Compound  Symmetry  System  Functional  Remark  Result
RhIn2  Fm-3m  (111) surface, 14.5 Å film  LDA+SOC  doubtful: it includes the strain energy of another functional's geometry  γ_surf 1.01 J/m²
CaLaAl2Si2  P-3m1  -  LDA  -  electronic DOS in a window of about ±0.4 eV centered on the Fermi energy 0.444 states/eV per atom
LiLa2FeO6  R-3  -  BLYP  not the ground state  largest on-site spin moment 2.342 Bohr magnetons
Hf2Mn3Fe  P63/mmc  (10-10) slab, film thickness 12.5 Å  r2SCAN  -  magnetic moment 1.73 μB per atom